Simulation summary

According to LDA, sphalerite-structure GaN:Lu (8.33 at.% of cations) (zero stress, one Ga44Lu4N48 special quasirandom structure (SQS)) (remark: not checked against measurements) has an energy relative to the wurtzite phase of 19.3 meV per formula unit.

According to rev-vdW-DF2//r²SCAN+rVV10, the reaction Al(acac)2* + F* + Hacac(g) → Al(acac)3* + HF(g) at a top Al atom (originally bonded to 3 F and 3 O) on fluorinated α-Al2O3(0001), with 10.2 F per nm² (in a rebuilt form of the surface, 1.37 nm² cell) (remark: not checked against measurements; a state may be metastable; crowded by its periodic images; the starting site has a lower form; the surface has many rebuilt forms, and lower ones may exist) has a reaction energy of the ligand's uptake of 0.29 eV.

According to rev-vdW-DF2, an ordered monolayer of the aminosilane C22H49NSi (O-H* + R-SiMe2(NMe2) → O-SiMe2R* + HNMe2, R = octadecyl) on silanol-terminated alpha-quartz SiO2(0001) (9.7 OH nm⁻², all geminal) (areal density 1.95 nm⁻², 2-molecule supercell) (remark: this kind of calculation missed its lab check; such tilts were far too large) has a mean tilt of the tails from the surface normal of 69.5 degrees.

According to transition-state theory on ωB97M-V//PBE0-D3(BJ), the gas-phase reaction SnCl3(NEt2) → SnCl3(NHEt) + C2H4 (remark: not checked against measurements) has a log10 of the high-pressure rate constant in s⁻¹ (200 °C) of -18.9, a log10 of the high-pressure rate constant in s⁻¹ (300 °C) of -13.2 and a log10 of the high-pressure rate constant in s⁻¹ (400 °C) of -9.3.

According to ωB97M-V//ωB97X-D3(BJ), the ion-pair process e⁻ + MnBr(CO)3 → [MnBr(CO)2]⁻ + [CO]⁺ + e⁻ (gas phase) (remark: not checked against measurements; the double hybrid and the other functionals disagree; a ground state's spin is unsure; spin-contaminated) has a thermochemical threshold energy at 0 K of 13.15 eV.

At the r²SCAN-D4/SMD//B3LYP-D4 with no outer waters and a literature proton hydration energy level, the reaction [NbOF(OH)2(H2O)2](aq) ⇌ [NbOF(OH)3(H2O)]⁻(aq) + H⁺(aq) (remark: the same calculation in ωB97M-V/SMD missed its lab check; the method's mean absolute error on like measurements is 4.0 log units) shows a pKa at 25 °C of 5.6.

According to HSE06 on r²SCAN geometries, a Zn atom (neighbours O at 1.87, 1.96, 1.99 and 2.01 Å; nearest metal Zn at 2.90 Å; 2.32 Å from the defect) at an O vacancy (charge +1; the missing O was bonded to 1 In, 1 Ga and 2 Zn; nearest metals In at 1.6 Å, Zn at 2.3 Å, Zn at 2.5 Å, Ga at 2.7 Å and Zn at 3.5 Å) in amorphous In-Ga-Zn oxide (In:Ga:Zn = 1:1:2) (remark: not checked against measurements; a learned potential made the glass; the isotropic part lacks core polarization; this form is never the stable one in HSE06) has an isotropic ⁶⁷Zn hyperfine coupling of -7.4 MHz, a principal ⁶⁷Zn hyperfine value (smallest in size) of -6.5 MHz, a principal ⁶⁷Zn hyperfine value (middle in size) of -7.2 MHz and a principal ⁶⁷Zn hyperfine value (largest in size) of -8.4 MHz.

According to rev-vdW-DF2 on r²SCAN+rVV10 geometries, the reaction Si-O + H2O → Si-OH + H-O of one molecule with one Si-O bond in amorphous Y2Si2O7 (at one 1.62 Å bond picked for a low transition state, with the attacked Si bonded to 4 O, and the leaving O to 1 Si and 2 Y at angles of 94° and 126° to the bond) (remark: the same calculation in r2SCAN+rVV10 missed its lab check on reaction energies; a learned potential made the glass; other bonds change too; the search is unsure in glasses with a metal; the attacked bond doesn't fully break) has a reaction energy (from the free gas and the empty glass, negative if favourable) of 0.24 eV.

According to rev-vdW-DF2//r²SCAN+rVV10, the reaction S(g) → S(surface) on initially bare Al(111), after adsorbing 4.8 S per nm² (0.83 nm² cell) (remark: r2SCAN+rVV10 missed its lab check) has a mean reaction energy (from zero up to this coverage) of -4.94 eV.

At the r²SCAN+rVV10 level, one Ar atom in amorphous SiBCN with 8% H (modelled as Si28B24N54C8H10) (at one cell's bottleneck, in a ring of 4 Si, 4 B, 2 C and 6 N atoms, centred 1.71 Å from the nearest atom of the undisturbed glass, closest contact Ar to H 2.22 Å) (remark: not checked against measurements; the glass is a bond-switching model) shows a barrier to permeation (highest point of the easiest path through the glass, relative to the free gas) of 1.41 eV, a barrier to diffusion (highest point of the easiest path through the glass, relative to the lowest site) of 1.71 eV and a zero-point correction to the barrier to permeation of 0.02 eV.

According to r²SCAN-D4//ωB97X-D3(BJ), the Si(CF3)⁺ (isomerized) + CF3 + 2e⁻ channel in electron-impact ionization of gas-phase Si(CF3)2 (remark: not checked against measurements) has a thermochemical threshold energy at 0 K of 9.49 eV.

At the r2SCAN level, complex of one Ti atom on an Si site and one Si vacancy in TiSi (titanium monosilicide) (Pnma) (remark: not checked against measurements; uses lower magnetic states in which it wasn't relaxed) shows a migration volume (along b) of 3.5 Å³, a Vineyard attempt frequency (along b) of 4.5 THz and a magnitude of the saddle's imaginary frequency (along b) of 4.9 THz.

According to binary-encounter-Bethe (BEB) theory on Hartree-Fock orbitals with an ωB97M-V threshold, gaseous YI2(OH) (name: hydroxodiiodoyttrium) (remark: not checked against measurements; Hartree-Fock's electronic state may differ from DFT's) has a total electron-impact ionization cross section at 10 eV of 0.130 Å², a total electron-impact ionization cross section at 12 eV of 1.97 Å², a total electron-impact ionization cross section at 15 eV of 5.18 Å², a total electron-impact ionization cross section at 20 eV of 9.27 Å², a total electron-impact ionization cross section at 30 eV of 13.7 Å² and a total electron-impact ionization cross section at 50 eV of 16.2 Å².

At the rev-vdW-DF2//r²SCAN+rVV10 level, the reaction O-[C3H9Si]* + Hf(NMe2)4 → O-Hf(NMe2)3* + [C3H9Si]NMe2 (Hf(NMe2)4 = tetrakis(dimethylamido)hafnium) at a full inhibitor layer of chlorotrimethylsilane (bound by SiMe3Cl + H* → SiC3H9* + HCl; 2.5 per nm²) on amorphous HfO2 with 6.7×10¹⁴ OH/cm² (1.19 nm² supercell) (remark: not checked against measurements; an unconfirmed saddle; one patch of a glass that a learned potential made; other bonds change too) shows a transition-state energy (relative to the separated reactants) of 1.06 eV and an activation barrier (from the adsorbed state) of 1.80 eV.

According to ωB97M-V//r²SCAN+rVV10, SiH3(NMe2) adsorbed on Si(100)-(2×1), with one F on each dimer atom (coverage 0.85 per nm², reacted: split into SiC2H8NF (with F from the surface, unbound) and H (on Si), 1 Si-H bond opened) (remark: not checked against measurements; other products may be lower) has a reactive adsorption energy from the gas (negative if exothermic) of -1.30 eV.

At the transition-state theory on rev-vdW-DF2//r²SCAN+rVV10 level, the reaction HfCl4 → HfCl3* + Cl* at a full inhibitor layer of aniline (bound by aniline → C6H6N* + ½ H2; 1.9 per nm²), less one molecule per cell, on clean Ru(0001) surface (1.57 nm² slab cell, gas phase at 10 Pa) (remark: not checked against measurements; with estimated vibrations) shows a Arrhenius activation energy of the reaction from the adsorbed state (250 °C) of 0.63 eV, a log10 of the rate constant of the reaction from the adsorbed state in s⁻¹ (250 °C) of 7.0, a log10 of the reverse rate constant in s⁻¹ (250 °C) of 11.1 and a log10 of the forward rate per site in s⁻¹, ignoring the reverse reaction (250 °C) of 4.1.

At the r²SCAN-D4//PBE0-D3(BJ) level, the gas-phase reaction WOCl4 + H2 → W(O)HCl3 + HCl (remark: not checked against measurements) shows a reaction enthalpy at 298 K of 77.4 kJ/mol.

At the ωB97X-D3(BJ) level, the product complex of the gas-phase protolysis NiCp2 + HCl → NiCpCl + CpH (S = 1) shows a Ni-C distance (bond that the reaction breaks) of 2.48 Å, a Ni-C Mayer bond order (bond that the reaction breaks) of 0.41, a H-Cl distance (bond that the reaction breaks) of 4.96 Å, a H-Cl Mayer bond order (bond that the reaction breaks) of 0.00, a Ni-Cl distance (bond that the reaction forms) of 2.18 Å and a Ni-Cl Mayer bond order (bond that the reaction forms) of 0.88.

At the RPBE//rev-vdW-DF2 level, the reaction MoOCl3* + Si(CH3)3* → MoOCl2* + SiCl(CH3)3* on Mo(110) (remark: this method puts whole depositions too far uphill) shows a reaction energy (each species adsorbed separately) of 0.47 eV.

According to r²SCAN-D4//ωB97X-D3(BJ), the gas-phase dissociative electron attachment e⁻ + CF2=CFCH=CH2 → CH2CHCFCF + F⁻ (parent molecule: 1,1,2-trifluoro-1,3-butadiene) (remark: not checked against measurements) has a thermochemical threshold energy at 0 K of 2.08 eV.

According to r2SCAN, an O vacancy near the interface of SiO2 on GaN(1-100) (5.4 Å into the amorphous SiO2 from interface 2, at a site bonded to 2 Si) (remark: one site in one model; a metastable level in HSE06; the same calculation in HSE06 missed its lab check) has a transition level above valence band of GaN (+2/+1) of 0.42 eV.

At the scalar-relativistic CCSD(T) level, the cadmium–indium neutral-atom pair in isolation (lowest state found, referenced to the free atoms) (remark: not checked against measurements) shows an interaction energy (0.9 Å apart) of 419.2 eV, an interaction energy (1 Å apart) of 272.7 eV, an interaction energy (1.2 Å apart) of 117.8 eV, an interaction energy (1.3 Å apart) of 76.30 eV, an interaction energy (1.4 Å apart) of 49.74 eV and an interaction energy (1.5 Å apart) of 32.76 eV.

According to r2SCAN, S trapped at a vacancy of Ru in RuSi (Pm-3m) (S next to 6 Si and 2 Ru, including the vacancy's formation, S taken from S2 gas, removed Ru referred to the pure element) (remark: not checked against measurements) has a solution energy (without zero-point energy) of 4.56 eV and a solution energy (with zero-point energy) of 4.59 eV.

According to rev-vdW-DF2, the surface reaction CH3N_ads → CH3_ads + N_ads on CoAl(110), Al/Co termination (remark: this method missed its lab check) has an activation barrier from the adsorbed reactant of 1.68 eV.

According to ωB97M-V//ωB97X-D3(BJ), the gas-phase reaction Mo(cyclo[CH2CHCHCHCHCHCH])(CO)2 + C6H5OH → MoH(cyclo[CH2CHCHCHCHCHCH])(OC6H5)(CO)2 (second reactant: a molecular model of a phenolic hydroxyl; surface modeled: an oxidised carbon mask, or a resist) (remark: not checked against measurements; a species has a lower, rearranged form) has a reaction enthalpy at 298 K of -71.6 kJ/mol, a Gibbs energy of reaction at 100 °C and 1 bar of 0.6 kJ/mol, a Gibbs energy of reaction at 200 °C and 1 bar of 21.1 kJ/mol, a Gibbs energy of reaction at 300 °C and 1 bar of 41.6 kJ/mol and a Gibbs energy of reaction at 400 °C and 1 bar of 62.0 kJ/mol.

At the rev-vdW-DF2 level, one arsenic atom incorporated on the nickel sublattice of NiAl at 4.3 Å below the aluminum-terminated (100) face shows a height of As above the clean surface's top atoms of -4.06 Å, a displacement of As from the lattice site of 0.24 Å, a distance from As to the nearest Ni of 2.50 Å, a distance from As to the nearest Al of 2.64 Å, a Bader charge of As of -1.40 e and a largest displacement of a host atom of 0.39 Å.

According to PBEsol, S on the Al site at the Σ5 (310)[001] symmetric tilt grain boundary of L1_2 Al3Sc (GB solute coverage = 0.95 atoms nm⁻²) (remark: not checked against measurements) has a segregation energy from the same sort of site in bulk Al3Sc (negative if bound) (most stable site) of -1.78 eV.

At the r²SCAN+rVV10 level, a pseudomorphic Ta overlayer on Pd(100) shows a biaxial misfit strain (positive if stretched) (against its own bcc (100)) of -16.5 % and a biaxial misfit strain (positive if stretched) (against fcc (100) at the same volume per atom) of -6.3 %.

At the HSE06 on r²SCAN geometries level, an O atom (bonded to 1 In and 3 Zn at 1.96 to 2.17 Å) in amorphous mixed oxide of indium, gallium and zinc in the atomic proportions 2:1:3 (defect-free quenched configuration #2) (remark: such values missed their lab check; a learned potential made the glass) shows a quadrupole coupling C_Q of ¹⁷O of -1.61 MHz.

According to r²SCAN+rVV10, Sn adatom on free-standing O-doped 1H-MoTe2 monolayer (one upper-face Te replaced by O) (deposited from above, final relaxed position) (remark: this method missed its lab check) has a height above the sheet's mid-plane of 3.01 Å.

According to r2SCAN, SnO2 (P42/mnm) at a substitutional Ge doping level of 5.7×10²⁰/cm³ (2.08% of Sn positions) (regularly spaced neutral dopants, constrained to the pristine r2SCAN cell, no SO coupling) (remark: not checked against measurements) has a band velocity relative to the undoped band's (corrected for the array's band folding, conduction band, at the level that one electron per dopant would reach) of 1, a spectral weight kept by the unfolded band (conduction band, at the level that one electron per dopant would reach) of 99 %, a share of the band on Ge (conduction band, at the level that one electron per dopant would reach) of 1.4 % and a share of the band on the replaced atom before doping (conduction band, at the level that one electron per dopant would reach) of 1.1 %.

At the ωB97M-V//ωB97X-D3(BJ) level, the gas-phase dissociative ionization e⁻ + FeCpEt(CO) → FeCpEt⁺ + CO + 2 e⁻ (remark: not checked against measurements; a ground state's spin is unsure; a structure keeps a stray imaginary mode) shows a thermochemical threshold energy at 0 K of 7.96 eV.